Simulation summary

Crystal & Space group & System & Functional & Remark & Result \\
\hline
interstitial O near the interface of SiO2 on the polar faces of 4H-SiC & - & SiO2/4H-SiC interface 2 (C face, (000-1)), 4.9 Å into the 4H-SiC, bonded to 1 C and 2 Si for q = +2, to 3 Si for q = -2 & HSE & one site in one model; one charge is only metastable; this method missed its lab check & vertical +2-to-+1 level measured from the valence band maximum of 4H-SiC 0.19 eV; Franck-Condon relaxation energy in charge state +1 after the vertical transition from +2 0.46 eV; configuration coordinate displacement ΔQ for the +2/+1 transition 1.0 amu^½ Å \\
alpha-quartz SiO2 & P3221 & C on Si's site next to S on O's site, charge -1, spin 1/2, about C1 symmetry, nucleus: Si with 4 O at 1.60 to 1.62 Å, 2.92 Å from the atom with the most spin & PBEsol on HSE06 geometries & a lower, rearranged state exists & net spin within the atom's Voronoi cell 0.022 electrons \\